DFT results

According to DD-PBE0 on HSE06 geometries, a substitutional calcium impurity at the aluminum site next to a substitutional zirconium impurity at the aluminum site in α-Al2O3 (+1 charge state, S = 1/2, symmetry close to C1) has a net spin on all the Al atoms of -0.02 electrons, a net spin on all the Ca atoms of 0.01 electrons, a net spin on all the O atoms of 1.00 electrons and a net spin on all the Zr atoms of 0.00 electrons.